Computed values

Crystal & Space group & Theory & Remark & E_form [eV/atom] \\
\hline
monoclinic ordered Sn0.25Ge0.75S & #8 & DFT (PBE) & doubtful: it includes the strain energy of another functional's geometry & -0.26 \\